Mn$_{4}$ZrSi$_{2}$ (space group #136); r2SCAN meta-GGA; maximum local moment m$_{max}$: 2.83 Bohr magnetons; saturation magnetisation μ_0M_s: 0.00 T; absolute value of the spin polarization at E$_{F}$: 0.0 %; min(E$_{non}$-FM) − E$_{FM}$: -201.6 meV per magnetic atom